DFT results

V4Mn3Al (space group R3m) by r²SCAN -> mean linear thermal expansion at 300 K in the full quasi-harmonic approximation by r2SCAN 14.4 10⁻⁶/K, share of the positive part of the expansion at 300 K that modes with a negative Grüneisen parameter cancel, by r2SCAN 0.00 %
ordered BSe$_{0.5}$S$_{0.5}$ (space group P$\bar{3}$m1) by r2SCAN+D4 -> density 3.61 g/cm³, energy above competing phases 35 meV/atom
Sn$_2$Sb$_2$Se$_5$ (space group P$\bar{3}$m1) by r²SCAN -> density 5.80 g/cm³, energy above competing phases 36 meV/atom, cohesive energy 3.02 eV/atom
Ga$_2$SiS (space group I$\bar{4}$2d) by r²SCAN -> volume 21.5 Å³/atom
CaCu$_2$O$_3$ (space group Pmmn) by r2SCAN+U+rVV10 -> density 5.09 g/cm³, energy above competing phases 41 meV/atom
Au$_5$Si$_3$ (space group C2/m) by r²SCAN -> magnetic moment 0.00 μB/atom
KHf2Zr6As4Te8 (space group P-3m1) by r²SCAN -> formation energy -1.20 eV/atom
ordered Ba$_{0.5}$Sr$_{0.5}$ZrSe$_{0.5}$S$_{2.5}$ (space group Pmc2$_1$) by r2SCANh -> calculated band gap 1.93 eV